DFT results

LiOH·H2O (C2/m, No. 12) | HSE | calculated Eg^dir 6.88 eV
RaLiAs (P63/mmc, No. 194) | HSE | calculated Eg^dir 1.30 eV